When Mg2MnFe3 in R-3m is calculated with r2SCAN, the atomic volume is 14.8 Å^3/atom.